PBE predicts that a (11-20)-oriented film of intermetallic AuAg (roughly 9 Å in thickness, a {110} face of the cubic parent, outermost silver substituted with lithium) has an avg. NN distance r_NN of 2.822 Å, a distance between the outermost atomic planes of 7.328 Å and a nearest-neighbour separation between a substitutional atom and the host film of 2.851 Å.

r²SCAN predicts that the (0001) surface of Zr3Al (P63/mmc) (7.5 Å film) has an avg. NN distance r_NN of 2.993 Å, a slab thickness between the outermost nuclei of 4.975 Å and a minimum distance between any two atoms of 2.972 Å.

PBEsol predicts that the (010) surface of CoNiGeSi (Pmn21) (15.8 Å film) has an avg. NN distance r_NN of 2.293 Å, a slab thickness between the outermost nuclei of 15.01 Å and a minimum distance between any two atoms of 2.247 Å.

PBE gives B2NAs (010) (C2/m, No. 12) (t_film = 5.3 Å) an avg. NN distance r_NN of 1.574 Å, a slab thickness between the outermost nuclei of 4.559 Å and a minimum distance between any two atoms of 1.358 Å.

PBEsol predicts that In (0001) (P63/mmc, No. 194) (t_film = 5.4 Å) has an avg. NN distance r_NN of 3.302 Å, a slab thickness between the outermost nuclei of 2.750 Å and a minimum distance between any two atoms of 3.302 Å.

PBEsol gives the (100) surface of AuCuAl2 (P21/m) (12.4 Å film) an avg. NN distance r_NN of 2.502 Å, a slab thickness between the outermost nuclei of 10.80 Å and a minimum distance between any two atoms of 2.438 Å.

PBEsol gives intermetallic AuIn4 (001) (Ccce, No. 68) (t_film = 12.8 Å) an avg. NN distance r_NN of 2.791 Å, a slab thickness between the outermost nuclei of 11.48 Å and a minimum distance between any two atoms of 2.739 Å.

PBEsol predicts that intermetallic Ti2Ga (10-10) (P63/mmc, No. 194) (t_film = 3.9 Å) has an avg. NN distance r_NN of 2.585 Å, a slab thickness between the outermost nuclei of 2.574 Å and a minimum distance between any two atoms of 2.530 Å.

rev-vdW-DF2 predicts that a free-standing 2D crystal of MnGeCl6 (R3, No. 146) (layer number N = 1) has an avg. NN distance r_NN of 2.353 Å, a distance between the outermost atomic planes of 2.721 Å and a lattice constant a of 6.173 Å.

PBEsol gives ordered Ga0.5Al0.5P (010) (Pmc21, No. 26) (t_film = 20.0 Å) an avg. NN distance r_NN of 2.341 Å, a slab thickness between the outermost nuclei of 18.21 Å and a minimum distance between any two atoms of 2.265 Å.

PBE+D3(BJ) gives a free-standing 2D crystal of TaNbSe2Te2 (Cm, No. 8) (2-layer-thick film) an avg. NN distance r_NN of 2.650 Å, a distance between the outermost atomic planes of 10.53 Å and an average interlayer spacing of 6.631 Å.

PBE gives the (001) surface of Mg2Cd (Cmcm) (5.0 Å film) an avg. NN distance r_NN of 3.077 Å, a slab thickness between the outermost nuclei of 2.776 Å and a minimum distance between any two atoms of 3.075 Å.

r²SCAN predicts that vacancy-ordered double perovskite Rb2PdCl6 (111) (t_film = 22.8 Å) has an avg. NN distance r_NN of 2.586 Å, a slab thickness between the outermost nuclei of 19.89 Å and a minimum distance between any two atoms of 2.328 Å.

PBEsol predicts that a (001)-oriented film of CuAsS (thickness ~11 Å, Ag replacing the outermost As atoms) has an avg. NN distance r_NN of 2.240 Å, a distance between the outermost atomic planes of 8.651 Å and a nearest-neighbour separation between a substitutional atom and the host film of 2.373 Å.

LDA predicts that the (11-20) surface of Ga2AsBi (R3m) (6.3 Å film) has an avg. NN distance r_NN of 2.502 Å, a slab thickness between the outermost nuclei of 4.974 Å and a minimum distance between any two atoms of 2.416 Å.

PBEsol gives BaBiO2Br (100) (I4mm, No. 107) (t_film = 8.1 Å) an avg. NN distance r_NN of 2.445 Å, a slab thickness between the outermost nuclei of 6.860 Å and a minimum distance between any two atoms of 2.048 Å.

PBEsol predicts that intermetallic PtCu2 (100) (I4/mmm, No. 139) (t_film = 5.5 Å) has an avg. NN distance r_NN of 2.501 Å, a slab thickness between the outermost nuclei of 4.053 Å and a minimum distance between any two atoms of 2.450 Å.

PBEsol predicts that rock-salt ScN (110) (t_film = 9.5 Å) has an avg. NN distance r_NN of 2.110 Å, a slab thickness between the outermost nuclei of 7.677 Å and a minimum distance between any two atoms of 2.085 Å.

LDA gives a (11-20)-oriented surface of CaZrO3 (calcium zirconium oxide) (P3m1, No. 156) (t_film = 3.5 Å) an avg. NN distance r_NN of 2.021 Å, a slab thickness between the outermost nuclei of 2.587 Å and a minimum distance between any two atoms of 1.976 Å.

PBE predicts that GeC (11-20) (R-3m, No. 166) (t_film = 6.5 Å) has an avg. NN distance r_NN of 1.722 Å, a slab thickness between the outermost nuclei of 5.280 Å and a minimum distance between any two atoms of 1.323 Å.

PBE predicts that Ga2CO (11-20) (P3m1, No. 156) (t_film = 10.0 Å) has an avg. NN distance r_NN of 1.947 Å, a slab thickness between the outermost nuclei of 8.714 Å and a minimum distance between any two atoms of 1.904 Å.

PBEsol predicts that a (110) film of WMo2 (about 9 Å thick, with Re for the outermost Mo) has an avg. NN distance r_NN of 2.616 Å, a distance between the outermost atomic planes of 6.581 Å and a nearest-neighbour separation between a substitutional atom and the host film of 2.600 Å.

r²SCAN predicts that ordered InAs0.5Sb0.5 (11-20) (P3m1, No. 156) (t_film = 6.7 Å) has an avg. NN distance r_NN of 2.681 Å, a slab thickness between the outermost nuclei of 5.180 Å and a minimum distance between any two atoms of 2.606 Å.

PBEsol gives ZrNbCN (11-20) (R3m, No. 160) (t_film = 8.0 Å) an avg. NN distance r_NN of 2.119 Å, a slab thickness between the outermost nuclei of 6.357 Å and a minimum distance between any two atoms of 2.043 Å.